First-principles data

[r2SCAN with spin-orbit coupling] rhombohedral La7PBr12 (R-3): band gap by r2SCAN with spin-orbit coupling = 0.06 eV